a-In–Ga–Zn–O with cation ratio In:Ga:Zn = 4:1:1, 17 non-hydroxyl O atoms (those within 4 Å of the defect) at an O vacancy holding two H (charge +2; as one H on metal and a hydroxyl; the missing O was bonded to 3 In and 1 Ga; nearest metals In at 2.2 Å, In at 2.2 Å, In at 2.3 Å, Ga at 2.4 Å and In at 3.1 Å) | r2SCAN (remark: not checked against measurements; a learned potential made the glass; without the cell's charged background, about 0.2 eV higher per unit of positive charge) | mean initial-state O 1s binding-energy shift (relative to the same atoms without the defect): 0.24 eV
amorphous In-Ga oxide (In:Ga = 1:2), 13 O atoms (those within 4 Å of the defect) at an O vacancy (charge 0; the missing O was bonded to 2 In and 2 Ga; nearest metals Ga at 1.5 Å, In at 1.9 Å, In at 2.3 Å, Ga at 2.5 Å and Ga at 3.4 Å) | r2SCAN (remark: not checked against measurements; a learned potential made the glass) | mean initial-state O 1s binding-energy shift (relative to the same atoms without the defect): 0.04 eV